Computed values

We ran PBE on MnP-type nickel monosilicide (Pnma) and found that its density of states within about 0.2 eV of the Fermi energy is 0.251 states/eV per atom.
We ran PBE on double perovskite RuLa2LiO6 (biaxially strained by +1.5% in the (100) plane) (remark: not the ground state) and found that its net magnetic moment μ is 0.3 Bohr magnetons per atom.
When Ni2Cs2Cl3I3 (Cm) (spin-polarized, FM) is calculated with vdW-DF, the net magnetic moment μ is 0.4 Bohr magnetons per atom.
When CaCN2 (R-3m) (+3% shear strain between [0001] and [1-100]) is calculated with LDA, the directionally averaged hole effective mass (harmonic mean) is 0.750 m_e, the E_strain is -0.011 meV atom⁻¹ and the stress in shear is 0.005 GPa.
When Li2Cr3NbO8 (R-3m) is calculated with PBE (remark: not the ground state), the volumetric mass density is 4.319 g/cm3, the nearest-neighbor distance averaged over all atoms is 1.998 Å, the unit-cell parameter a is 5.972 Å, the length of lattice vector c is 14.59 Å and the avg. NN distance at the Cr site (6 neighbors) is 2.014 Å.
We ran HSE06@PBE on HfGe2SiO8 (Cmmm) (ε_[010] = +2.4%, uniaxial) and found that its calculated bandgap is 4.1 eV.
We ran revPBE+D3(BJ) on SnPbPSb (R3m) and found that its frequency of the lowest Γ-point optical mode (negative values denote imaginary frequencies) is 27.11 cm-1.
When SnSiO4 (F-43m) is calculated with PBEsol, the bulk modulus is 110 GPa.